## ordered GeSe0.25S0.75 (P-1), Ni_{Ge} defect, alloy with ordered site occupancy, 2i crystallographic site with 3 adjacent sulfur atoms, 2.44 Å away on average
r2SCAN+rVV10 with HSE06 band edges results
remark: such peaks were too low in GaN; this method missed its lab check on levels
emission peak if radiative (electron capture at charge 0): 0.77 eV